{"compound": "orthorhombic PbS", "space_group": "Cmcm, no. 63", "measured": "PbS (Fm-3m): refractive index = 4.2 (at 1900 nm, 298 K); PbS (galena, Fm-3m): refractive index = 4.3 (single crystal, absorbing crystal)", "method": "r2SCAN shifted to the HSE06 gap + spin-orbit coupling", "refractive index along the a axis at 589 nm": 4.65, "RI at 589 nm (along b)": 3.96, "refractive index for 589 nm light polarised parallel to the c-axis": 4.89}
{"compound": "C4H3BF2LiNO4", "space_group": "Pnma", "method": "r2SCAN+rVV10 shifted to the HSE06 gap", "refractive index along the a axis at 589 nm": 1.53, "RI at 589 nm (along b)": 1.46, "refractive index for 589 nm light polarised parallel to the c-axis": 1.59}
{"compound": "LiDyS2", "space_group": "R-3m", "method": "r2SCAN shifted to the HSE06 gap", "ordinary refractive index at 589 nm": 2.47, "refractive index for 589 nm light polarised parallel to the c-axis": 2.35}
{"compound": "orthorhombic CsHoCdTe₃", "space_group": "Cmcm, no. 63", "method": "r2SCAN+rVV10 shifted to the HSE06 gap", "refractive index along the a axis at 589 nm": 2.89, "RI at 589 nm (along b)": 2.63, "refractive index for 589 nm light polarised parallel to the c-axis": 2.88}
{"compound": "NaCd2GaTe4", "space_group": "I-42m", "method": "r2SCAN+rVV10 shifted to the HSE06 gap", "ordinary refractive index at 589 nm": 3.02, "refractive index for 589 nm light polarised parallel to the c-axis": 2.96}
{"compound": "monoclinic Na₂C₆O₆S₂Cl₄·2H₂O", "space_group": "P2₁/c, no. 14", "method": "r2SCAN+rVV10 shifted to the HSE06 gap", "refractive index for 589 nm light polarised parallel to the c-axis": 1.75, "RI at 589 nm (along b)": 1.82, "refractive index along a* (λ = 589 nm)": 1.86}
{"compound": "monoclinic Na₂ThPuN₄", "space_group": "P2/m, no. 10", "method": "r2SCAN shifted to the HSE06 gap", "RI at 589 nm (along b)": 0.98, "n(589 nm) nearly ⊥ bc": 2.49, "principal refractive index at 589 nm (axis inclined 3° to c)": 3.63}
{"compound": "triclinic C₂₂H₃₀N₁₂O₈Zn", "space_group": "P-1, no. 2", "method": "r2SCAN+rVV10 shifted to the HSE06 gap", "RI at 589 nm (vibration direction 46° from b)": 1.57, "index of refraction at 589 nm along a principal axis tilted 25° from a": 1.84, "principal refractive index at 589 nm (axis inclined 34° to c)": 1.89}